Simulation summary

At the HSE06-D3(BJ)//r2SCAN+rVV10 level, the etch step (*O)3SiF + Cl2(g) → (*O)2SiClF + *OCl (Cl2 breaking the Si-O back bond) on α-quartz SiO2(10-10) with a vicinal silanol density of 7.6 nm⁻² (simulation cell of 1.31 nm²) (remark: r2SCAN+rVV10 missed its lab check on barriers; a lower path may exist; the reference surface relaxed to a lower form) shows an activation energy from the adsorbed state of 4.17 eV, a TS energy relative to isolated reactants of 3.85 eV, an Ea (reverse) of 1.35 eV and an overall Ea (max. rise from any state to a later state) of 4.17 eV.
According to HSEsol, an yttrium-on-hafnium substitution paired with hydrogen at an interstitial site in baddeleyite-type HfO2 (lowest formation energy configuration for each q) (remark: not checked against measurements) has a trap level Et − Ev (+/0) of 0.24 eV, a ∂(ε(+1/0) − E_VBM)/∂P of 8 meV/GPa and a pressure coefficient of EC − ε(+1/0) of 3 meV/GPa.
At the r2SCAN+rVV10 level, the band of the umbrella of CH3 bonded to Pt (2 modes per cell) at the reacting site after the step Pt(MeCp)Me3 → Pt(MeCp)Me2* + Me* on pristine Ir(111) slab (in-plane cell area of 1.0 nm²) (remark: such values missed their lab check in r2SCAN+rVV10; other bonds also changed, which the equation doesn't show; the product may have lower forms) shows a mean harmonic wavenumber weighted by IR intensity of 1214 1/cm and a harmonic vibrational frequency upon H-to-D isotopic substitution of 927 1/cm.
At the DFT-HSE06 level, a substitutional selenium atom paired with nickel at an interstitial site in diamond cubic Si (lowest formation energy configuration for each q) shows a V_rel (q = 0) of 7.0 Å3, a minimum dE_f/dε over defect orientations for biaxial tensile strain in the (001) plane, charge state 0 of -82 meV/%, an upper bound over defect orientations of the formation energy change per unit tensile biaxial strain in the (001) plane, defect charge 0 of 3 meV/%, a strain sensitivity of the defect formation energy under [110] uniaxial tensile stress, signed minimum over orientations (q = 0) of -45 meV/% and a highest slope of formation energy vs. tensile strain among defect orientations, uniaxial stress along [110], charge 0 of 5 meV/%.
At the PBEsol on HSE06 geometries level, a calcium-on-aluminum substitution paired with a silicon-on-aluminum substitution in corundum (Al2O3) (charge +1, spin 1/2, about C1 symmetry, nucleus: Al with 6 O at 1.85 to 1.99 Å, 1.87 Å from the atom with the most spin) shows an aluminum-27 nuclear quadrupole coupling eQV_zz/h of -1.43 MHz and a ∫(ρ↑ − ρ↓) dV over the atom's Voronoi cell of -0.003 electrons.
According to HSE06 at r2SCAN's lattice, an aluminum-on-gallium substitution paired with a vacancy on the gallium sublattice in GaInO4Zn (P2/m) (Ga and Zn ordered in rows, charge -3, C1 symmetry, local vibrational mode: the 2nd highest of 2 found about its light atoms, mostly of atoms other than the defect's Al) (remark: its lab check passed, but had no case like this; may lie within the host's longitudinal optical band) has a harmonic vibrational frequency of 721 1/cm.
At the DD-PBE0 on HSE06 geometries level, Al on Ga's site next to Ca on Ga's site in wurtzite GaN (P63mc) (charge +1, spin 1, about C1 symmetry, nucleus: Al with 4 N at 1.85 to 1.91 Å, part of the defect, 4.0 Å from the atom with the most spin) (remark: the isotropic part lacks core polarization) shows a ²⁷Al isotropic hyperfine coupling constant of -1.44 MHz and a b(²⁷Al) = (A∥ − A_iso)/2 of 0.20 MHz.
At the r2SCAN+rVV10 level, a surface N atom (bonded to 3 Al, and to C of the adsorbate; 0.1 Å above the adsorbate-free surface's top heavy atom; one of 2 alike) beside reacted dicobalt hexacarbonyl tert-butylacetylene (rearranged) on clean (10-10) surface of AlN (adsorbed at an areal density of 0.59/nm²) (remark: other products may be lower) shows a shortest N-Al bond distance of 1.96 angstrom, a longest N–Al bond length of 1.99 angstrom and a N(surface)-C(adsorbate) bond distance of 1.39 angstrom.